lithium metavanadate in #29 by r²SCAN+U => net magnetization 0.00 μB/atom
Al2Ni3Sb2 in #166 by GGA-PBEsol => net magnetization 0.00 μB/atom
Sr3B2N4 in #65 by r²SCAN => net magnetization 0.00 μB/atom
MnLi2P4O12 in #62 by r²SCAN+U => net magnetization 0.00 μB/atom
Sn2Ti5B8 in #164 by r²SCAN+rVV10 => net magnetization 0.00 μB/atom
Ta2K4Se9 in #13 by r²SCAN => net magnetization 0.00 μB/atom
Ca5Si2Sb in #140 by r²SCAN (remark: the magnetic order is undecided) => net magnetization 0.12 μB/atom
PbTlTi2Hf4B10 in #156 by r²SCAN => net magnetization 0.00 μB/atom
SnSr3S in #62 by r²SCAN+rVV10 => net magnetization 0.00 μB/atom
ThNa2Br4Cl2 in #136 by r²SCAN+rVV10 => net magnetization 0.00 μB/atom
Zr7LaKO16 in #146 by r²SCAN => net magnetization 0.00 μB/atom
Cu3Ac2Sr4Ba6O6N6 in #71 by GGA-PBEsol => net magnetization 0.00 μB/atom
BiLa3Se3 in #198 by r²SCAN => net magnetization 0.00 μB/atom
IrIn15La15TlO48 in #1 by r²SCANh => net magnetization 0.00 μB/atom
Zn2BaB3As2N3 in #150 by r²SCAN => net magnetization 0.00 μB/atom
CsLaThGeS2 in P3m1 by r²SCAN+rVV10 => net magnetization 0.00 μB/atom
Ti5C4N in #63 by r²SCAN => net magnetization 0.00 μB/atom
La4AsN3 in #59 by r²SCAN => net magnetization 0.00 μB/atom
Ga9Sb7Se9 in R3 by r²SCAN+D4 => net magnetization 0.00 μB/atom
TiNiF8 in #12 by r²SCAN+rVV10 => net magnetization 0.00 μB/atom
Cd4HgS5 in #160 by r²SCAN+rVV10 => net magnetization 0.00 μB/atom
ZnHf2GeSb2 in #115 by r²SCAN => net magnetization 0.00 μB/atom
Ta4Ti4Sc17C21 in #2 by r²SCAN (remark: the magnetic order is undecided) => net magnetization 0.02 μB/atom
Ag16In16PSe15S15At in P1 by HSEsol => net magnetization 0.00 μB/atom